| compound | space group | case | theory | remark | result | experiment |
|---|---|---|---|---|---|---|
| MnFeO3 | Cc | - | r2SCAN+U | - | volume 10.2 Å³ per atom | - |
| CaCuO2 | #141 | - | r2SCAN+U | - | largest atomic moment 0.66 μB; magnetisation 0.00 T; lead of parallel spins over the best other order -2.5 meV per magnetic atom | CaCuO2 (P4/mmm): ordered moment = 0.51 μB (for Cu) |
| K5TbCu8F32 | #89 | - | DD-r2SCANH | 4f levels left out | theoretical band gap 7.43 eV | - |
| Fe2AlSb | #164 | - | r2SCAN+rVV10 | - | density 6.41 g/cm³; energy above competing phases 29 meV/atom; cohesive energy 4.23 eV/atom | - |
| Y2Zn2O5 | Pnma | - | DFT (r2SCAN) | - | formation energy -2.79 eV per atom | - |
| MnFe4C3 | Cmcm | - | DFT (r2SCAN) | - | largest atomic moment 2.31 μB; magnetisation 0.00 T; size of the spin polarisation at Fermi level 0.00 %; lead of parallel spins over the best other order -5 meV per magnetic atom | - |
| La4Ga2SbP | Amm2 | - | SCAN | - | volume 30.6 Å³ per atom | - |
| (1 0 -2) LiLa3HfTiO9 surface | #2 | - | DFT (r2SCAN) | perhaps lowered by a distortion | surface energy 1.27 J/m² | - |
| AuTaO4 | C2/c | - | DFT (r2SCAN) | - | density 7.27 g/cm³; energy above competing phases 200 meV/atom; cohesive energy 5.45 eV/atom | - |
| BaTaAg | #11 | - | DFT (r2SCAN) | - | volume 29.9 Å³ per atom | - |
| AuRuO2 | #12 | - | DFT (r2SCAN) | - | formation energy -0.85 eV per atom | - |
| Y4FeAs4O | #115 | - | r2SCAN+rVV10 | - | theoretical band gap 0.00 eV | - |
| TaRh6Sb | #65 | - | DFT (r2SCAN) | - | density 12.03 g/cm³; energy above competing phases 150 meV/atom; cohesive energy 5.71 eV/atom; states at Fermi level 0.75 per eV per atom | - |
| iron dioxide (FeO2) | #46 | double counting: following, bands: pbesol, kelvin: 600 | PBEsol+DMFT at 600 K | - | magnetic ions' share of the states at the poorer edge of that gap 0.00 % | - |
| MnZn2Ga2P4 | #121 | - | r2SCAN+rVV10 | - | largest atomic moment 3.80 μB; magnetisation 0.00 T; lead of parallel spins over the best other order -46 meV per magnetic atom | - |
| sodium tetratungstate (Na2W4O13) | #2 | - | DFT (r2SCAN) | - | formation energy -2.27 eV per atom | - |
| Zr3BN5 | #10 | - | DFT (r2SCAN) | - | theoretical band gap 0.00 eV | - |
| Rb3SeS2 | #150 | - | r2SCAN+rVV10 | - | bulk modulus 19 GPa | - |
| Al4As2Se3 | #9 | - | r2SCAN+rVV10 | - | energy above competing phases 21 meV/atom; cohesive energy 4.05 eV/atom | - |
| CsCl-type rubidium bromide | #221 | - | r2SCAN+rVV10 | - | formation energy -1.99 eV per atom | RbBr (B1, Fm-3m): formation enthalpy = -389.1 kJ/mol, or -2.016 eV/atom (298 K) |
| α-KNO3 | Pnma | - | hybrid DFT (HSE06) | - | theoretical least direct gap 4.96 eV | - |
| La2NbO4 | #123 | - | DFT (r2SCAN) | - | volume 15.7 Å³ per atom | - |
| LaYCo2C2 | P-4m2 | double counting: fixed, bands: r2scan, kelvin: 600 | r2SCAN+DMFT at 600 K with a fixed double counting | - | magnetic ions' share of the states at the poorer edge of the gap by DMFT, taken as 0 if there is no gap or a wide band sets it 0.00 % | - |
| (1 0 0) MgZr3N4 surface | #139 | - | DFT (r2SCAN) | - | surface energy 1.54 J/m² | - |